{"compound": "hydroxylated tetragonal SrTiO3(001), SrO-ended, with 3.3 OH that bridge two Sr and 3.3 lattice OH per nm²", "system": "etch step *Sr + *OH + HBr(g) → *Sr-Br + H2O(g) (HBr turning OH into H2O, with its Br going to Sr), surface unit cell of 1.21 nm²", "method": "r2SCAN+rVV10", "remark": "the surface is metastable, as it has a lower form", "new Sr–Br bond length in the product [Å]": 3.18}